{"formula": "O interstitial defect in a low-density amorphous InGaZnO₄ network (5.53 g cm⁻³)", "case": "charge 0, as a peroxide ion, with O bonded to Zn at 2.00 Å, In at 2.12 Å, Zn at 2.35 Å, In at 2.64 Å, and O bonded to In at 2.09 Å", "xc": "r2SCAN", "remark": "a learned potential made the glass", "d_O–O [Å]": 1.491, "wavenumber of the highest harmonic normal mode of the defect in a frozen host [cm-1]": 875, "mean QTAIM charge of those O atoms [e]": -0.70}